Computed values

With transition-state theory on optB88-vdW//r²SCAN+rVV10, we obtain for the reaction O-H* + MoCl5 → O-MoCl4* + HCl at a full inhibitor layer of acetic acid (bound by AcOH + OH* → C2H3O2* + H2O; 5.4 per nm²) on a-Al<sub>2</sub>O<sub>3</sub> (7.2 OH/nm²) (1.11 nm² cell, gas at 10 Pa) (remark: not checked against measurements; a higher saddle may lie on the way; a surface atom is drawn up, over an unknown barrier; an unconfirmed saddle; one patch of a glass that a learned potential made; other bonds change too; the reference layer relaxed to a lower form; the slab has a lower form; with estimated vibrations) a Arrhenius activation energy of the reaction from the adsorbed state (400 °C) of 2.74 eV, a log10 of the rate constant of the reaction from the adsorbed state in s⁻¹ (400 °C) of -7.3 and a log10 of the reaction probability per collision (400 °C) of -18.2. With r²SCAN ΔSCF, we obtain for an O atom (neighbours Ga at 1.81 Å (which has 4 O), Zn at 1.87 Å (3 O), Zn at 1.98 Å (4 O)) in low-density amorphous InGaZnO<sub>4</sub> (5.24 g/cm³) (defect-free, quenched sample 6) (remark: not checked against measurements; a learned potential made the glass) a core-level O 1s binding-energy shift (relative to its element's mean in the defect-free film) of 0.26 eV.